DFT results

Within DFT-r2SCAN, Li3Sc3ZrS8 in R-3m, No. 166 is found to have a mh (∥ ab) of 0.70 m₀ and a hole eff. mass (c direction) of 1.1 m₀.
Within r2SCAN+rVV10, PrNdH2I4 in P-6m2 is found to have a mh (∥ ab) of 1.3 m₀ and a hole eff. mass (c direction) of 0.99 m₀.
FeAsSe in P21/c was studied in DFT-r2SCAN, where its hole effective mass at 5° from the a axis equals 1.9 m₀, its hole effective mass along the b axis equals 2.6 m₀ and its m* of holes at 5° from the normal to (001) equals 5.1 m₀.
Hf2Rh2BiSb in Pm, No. 6 was studied in DFT-r2SCAN, where its hole effective mass along the b axis equals 0.43 m₀, its hole effective mass mh* at 9° from the (100) normal equals 0.47 m₀ and its effective hole mass along a direction tilted 9° from the c axis equals 0.54 m₀.